Calculated properties

When orthorhombic Cu2SnSiO6 (space group #25) is calculated with HSE06 (remark: not the ground state), the magnetic moment is 0.20 μB/atom.

We ran HSE06 on tetragonal LuCr2Si2 (space group #139) and found that its magnetic moment is 0.00 μB/atom.

When hexagonal ScMnPb (space group #194) is calculated with MS-PBEl, the magnetic moment is 1.05 μB/atom.

We ran PBEsol on rhombohedral CoAl4As4Se (space group #160) and found that its magnetic moment is 0.17 μB/atom.

We ran WC on cubic NbCoNiAl (space group #216) and found that its magnetic moment is 0.17 μB/atom.

When NiSbO2 (space group C2221) (+3% uniaxial strain along [100]) is calculated with PBEsol, the magnetic moment is 0.27 μB/atom.

When orthorhombic Mn3Mo (space group #71) (-2.4% biaxial strain in the (001) plane, other dimensions held) is calculated with PBEsol+SOC, the magnetic moment is 0.73 μB/atom.

We ran LDA on monoclinic V2Se5 (space group #11) and found that its magnetic moment is 0.17 μB/atom.

We ran PBEsol on monoclinic Zn3Pt6CoNi2 (space group #12) (remark: doubtful) and found that its magnetic moment is 0.32 μB/atom.

We ran HSE06 on cubic HfOsCoGa (space group #216) (on the lattice of HfFeCoGa) and found that its magnetic moment is 0.01 μB/atom.

When TiMn2Ga (space group Fm-3m) (+1.2% biaxial strain in the (001) plane) is calculated with r2SCAN (remark: doubtful), the magnetic moment is 1.22 μB/atom.

When orthorhombic Eu4SSe2Te (space group #65) is calculated with HISS, the magnetic moment is 3.50 μB/atom.